Computed values

slab model of the orthorhombic Pca21 HfO2 (001) surface (free-standing, 12 cation layers), c-axis polarization, 26 Å² cell, 2 H2O added to each surface, 1 H⁺ relocated from the positively poled to the negatively poled surface / r2SCAN+rVV10 (remark: not checked against measurements) / mean cation Bader charge in cation layer 7 (counted from the polarization's positive face): 2.66 e / mean cation Bader charge in cation layer 8 (counted from the polarization's positive face): 2.66 e / mean cation Bader charge in cation layer 9 (counted from the polarization's positive face): 2.66 e / mean cation Bader charge in cation layer 10 (counted from the polarization's positive face): 2.66 e / mean cation Bader charge in cation layer 11 (counted from the polarization's positive face): 2.66 e / mean cation Bader charge in cation layer 12 (counted from the polarization's positive face): 2.67 e
a free-standing (011) film of 8 cation layers cut from polar orthorhombic (Pca21) Hf0.5Zr0.5O2, polar axis c, Hf and Zr in alternate planes, with 1 HF taken up on each face per 37 Å² cell / r2SCAN+rVV10 (remark: not checked against measurements; it may have no barrier to the lower form; only metastable) / mean cation Bader charge in cation layer 7 (counted from the polarization's positive face): 2.66 e / mean cation Bader charge in cation layer 8 (counted from the polarization's positive face): 2.67 e